DFT results

Task: estimate the DFT-r2SCAN result for Al at the coincidence interface of Rh(111) with O-terminated α-quartz SiO2(0001) (one solute atom per 0.81 nm², matched at 13:4 surface cells, rotated by 13.9°, SiO2 strained by -1.5% and -1.5%) (remark: not checked against measurements; an idealized interface, with no sites tried inside the SiO2; may depend strongly on the coverage; the host has moments that may be an artifact; the fracture surfaces are metastable; the bare oxygen-rich face may have a lower form).
Answer: free-surface segregation energy in rhodium, solute on the Rh fracture surface, referenced to a bulk substitutional site (negative if bound) -0.42 eV